CaCuP [P63/mmc] by PET-OMAD-S (machine-learned potential) => softest optical mode frequency at q = 0 (negative if unstable) 100.6 1/cm
RuO2 [P42/mnm], ε_[001] = +1%, uniaxial by PBEsol => softest optical mode frequency at q = 0 (negative if unstable) 184.4 1/cm
SiC [Imm2] by SevenNet-0 (machine-learned potential) => softest optical mode frequency at q = 0 (negative if unstable) 222.8 1/cm
YGa2N3 [P-3m1] by PBE => softest optical mode frequency at q = 0 (negative if unstable) -164.6 1/cm